Simulation summary

## IrSn<sub>2</sub> [Fm-3m, cubic]
r2SCAN meta-GGA results
shear modulus of elasticity: 36 GPa
Young's modulus of elasticity: 99 GPa

## iron(II) molybdate (FeMoO4) [P2/c, no. 13]
r²SCAN+U results
average volume per atom: 11.1 A^3/atom

## La7YNb24O72 [P1]
r2SCAN meta-GGA results
calculated band gap: 2.47 eV

## Cd<sub>8</sub>Zn<sub>3</sub>ReTe<sub>12</sub> [P1, triclinic]
r²SCAN+rVV10 results
formation energy from the elements: -0.32 eV atom⁻¹

## AgPtPS<sub>2</sub> [Cmc2<sub>1</sub>, orthorhombic]
r2SCAN meta-GGA results
calculated density: 7.19 g/cc
decomposition energy ΔE<sub>d</sub> (compound minus competing phases): 10 meV/atom
E<sub>coh</sub>: 4.01 eV atom⁻¹

## TlBi4Cu3W8O32 [P-1], (1-10) surface
r2SCAN meta-GGA results
γ<sub>surf</sub>: 0.40 J/m2

## ScZrN2 [R-3m]
r²SCAN+rVV10 results
magnetic moment: 0.00 μB/atom

## TiNbB<sub>3</sub> [Cmcm, orthorhombic]
r2SCAN meta-GGA results
shear modulus of elasticity: 235 GPa
Young's modulus of elasticity: 546 GPa

## PaOBr3 [C2/m]
r²SCAN+rVV10 results
calculated density: 5.62 g/cc
decomposition energy ΔE<sub>d</sub> (compound minus competing phases): -34 meV/atom
E<sub>coh</sub>: 5.10 eV atom⁻¹

## Pt<sub>5</sub>InGe [P4/mmm, tetragonal]
r2SCAN meta-GGA results
formation energy from the elements: -0.45 eV atom⁻¹

## CrIrSb4C6O6F26 [P1]
r²SCAN+rVV10 results
remark: the magnetic order is undecided
maximum on-site magnetic moment: 2.12 Bohr magnetons
saturation magnetic polarisation J<sub>s</sub>: 0.05 T
ferromagnetic stabilization energy relative to the lowest competing magnetic order: 0.0 meV per magnetic atom

## Zr<sub>2</sub>AlN [P6<sub>3</sub>/mmc, hexagonal], C at an interstitial site (C<sub>i</sub>)
GGA-PBEsol results
single-atom carbon binding energy in the host: -0.79 eV
volume change on inserting one C atom: 4.4 Å3
change in total magnetic moment of the cell on adding one C atom: 0.00 Bohr magnetons

## Lu<sub>24</sub>Cu<sub>7</sub>CoO<sub>48</sub> [P-1, triclinic]
r²SCAN+U results
remark: the magnetic order is undecided
maximum on-site magnetic moment: 1.79 Bohr magnetons
saturation magnetic polarisation J<sub>s</sub>: 0.02 T
ferromagnetic stabilization energy relative to the lowest competing magnetic order: 0.0 meV per magnetic atom

## PrNi [Cmcm]
r2SCAN meta-GGA results
shear modulus of elasticity: 16 GPa
Young's modulus of elasticity: 45 GPa

## Be<sub>15</sub>NiO<sub>16</sub> [P1, triclinic]
r2SCAN meta-GGA results
remark: the magnetic order is undecided
magnetic moment: 0.06 μB/atom

## ZrIrSb(111) surface [F-43m, cubic]
r2SCAN meta-GGA results
remark: may be polar
γ<sub>surf</sub>: 1.79 J/m2

## CuSn<sub>4</sub>S<sub>8</sub> [F-43m, cubic]
r²SCAN+rVV10 results
magnetic moment: 0.00 μB/atom

## CuGePSe [R3m, rhombohedral]
r²SCAN+rVV10 results
average volume per atom: 20.1 A^3/atom

## Ta<sub>8</sub>B<sub>11</sub> [Imm2, orthorhombic]
r2SCAN meta-GGA results
magnetic moment: 0.00 μB/atom

## CrIr<sub>3</sub>(221) surface [Pm-3m, cubic]
r2SCAN meta-GGA results
γ<sub>surf</sub>: 2.93 J/m2

## ZnAlAsSe [R3m], (11-20) surface
the study of adsorption in HSE06+D4 (starting from r²SCAN+rVV10's structures) results
HSE06+D4 adsorption energy of oxygen: 0.20 eV

## YFe<sub>3</sub>Al<sub>2</sub> [Cmmm, orthorhombic]
r2SCAN meta-GGA results
current spin polarization P (majority minus minority): 82 %
min. plasma freq. over all directions: 4.08 eV
free-carrier plasma frequency along the direction where it is highest: 4.73 eV
electron mean free path–resistivity product λρ_0: 14.6 10⁻¹⁶ Ω m²
ρ × λ (best axis): 12.9 10⁻¹⁶ Ω m²
ρ<sub>0λ</sub> along the worst transport axis: 17.8 10⁻¹⁶ Ω m²

## BaCu4As3 [P4/mmm]
r2SCAN meta-GGA results
formation energy from the elements: -0.39 eV atom⁻¹

## LuTa3O9 [P21/m], (102) surface
r2SCAN meta-GGA results
γ<sub>surf</sub>: 1.08 J/m2